DFT (r2SCAN) predicts that Pb5STe4 (I4/mmm) (+2% biaxial strain in the (001) plane, other dimensions held) has a hole effective mass m_h* harmonically averaged over directions of 0.132 m_e. DFT (PBEsol) gives HfN (hafnium nitride) (P63/mmc, #194) a DOS within ~0.2 eV of E_F of 0.361 states/eV per atom and an average v_F of 5.681 10⁵ m/s. DFT (r2SCAN) gives LN-type zinc metastannate an enthalpy of formation of -1.7 eV per atom. DFT (LDA) gives ordered Sc0.5In0.5N (R-3m, #166) a calculated E_g^dir of 2.835 eV. DFT (PBEsol) gives SnHf3O8 (Pmm2, #25) (remark: doubtful) a hole effective mass m_h* harmonically averaged over directions of 1.469 m_e. PET-OMat-S+D3(BJ) (machine-learned potential) gives ordered Ge0.5Sn0.5S1.5Se0.5 (P3m1, #156) a lowest ω_opt(Γ) (< 0 if imaginary) of 31.35 1/cm. PET-OMat-S (machine-learned potential) gives MnCo2Fe3 (P-3m1, #164) a volume of 11 Å^3/atom. PBE+D3(BJ) gives ordered W0.75Mo0.25Se1.25Te0.75 (Pm, #6) an enthalpy of formation of -0.4 eV per atom. DFT (PBE) gives PtMnK4F12 (R-3m, #166) a maximum local spin moment of 2.412 Bohr magnetons. DFT (PBEsol) predicts that crednerite (MnCuO2) (uniaxially strained by -1.5% along [010]) has a net magnetic moment μ of 1.0 μ_B/atom. DFT (r2SCAN) gives Cr (chromium) (Im-3m, #229) (remark: doubtful) a DOS within ~0.2 eV of E_F of 0.616 states/eV per atom, an average v_F of 5.671 10⁵ m/s, a G_H of 132.0 GPa, a Hill Young's modulus E_H of 343.2 GPa, an elastic modulus C11 of 550.8 GPa and an elastic modulus C12 of 152.3 GPa. Measurements on it find a shear modulus of 115 GPa (293 K, isotropic aggregate), a Young's modulus of 280 GPa (293 K), a C11 of 339.8 GPa (bcc, 298 K) and a C12 of 66 GPa (single crystal). PBE+D3(BJ) predicts that InBi3S3Se3 (R3m, #160) (+2% biaxial strain parallel to (001), zero out-of-plane strain) has an average distance from each atom to its closest neighbor of 2.809 Å, a shortest Bi nearest-neighbour distance of 2.753 Å and a longest Bi–neighbour distance in the first coordination sphere of 3.086 Å.